Computed values

Q: What does DFT-r2SCAN give for LiCuThS3 (Cmcm)?
A: The electron occupation of the 3d subshell per copper atom is 9.7, the mean energy of the filled copper 3d states measured from the valence band edge is -1.84 eV, the electron occupation of the 6d subshell per thorium atom is 2.4, the electron occupation of the 5f subshell per thorium atom is 0.7, the mean energy of the filled thorium 5f states measured from the valence band edge is -1.64 eV and the electron occupation of the 3p subshell per sulfur atom is 4.7.